Calculated properties

Formula, Symmetry, Case, Method, Remark, Highest Γ-point phonon frequency [cm-1]
V2Sn, I4/mmm, +1% biaxial strain in the (100) plane, r²SCAN, without LO-TO splitting, 277
CoCa2O3, "Immm, orthorhombic", -, CHGNet 0.3.0 (machine-learned potential), without LO-TO splitting, 535
NaBaSb, P4/nmm, -, PET-OMat-S (machine-learned potential), without LO-TO splitting, 174
ordered In1.5Ga0.5O3, "R3, rhombohedral", -, r²SCAN, without LO-TO splitting, 632